{"compound": "monoclinic HfO2", "space_group": "P21/c", "system": "Te on O's site, on the O site with 3 Hf neighbours at a mean 2.08 Å, net spin 1 μB at charge +1 and 0 μB at charge 0", "method": "HISS", "remark": "it has rearranged away from the named sites; one charge is never the lowest (negative U)", "generalised configuration coordinate offset ΔQ between the +1 and 0 charge states [amu^½ Å]": 3.67, "maximum atomic displacement between charge states +1 and 0 [Å]": 0.21}